Computed values

At the optB86b-vdW level, orthorhombic PbRh2Sn3 (Fmm2, no. 42) shows a volume per atom of 20.4 Å³ per atom.